Computed values

DFT (r2SCAN) gives GaAl3N3P (Amm2) a volume of 12.7 A^3/atom.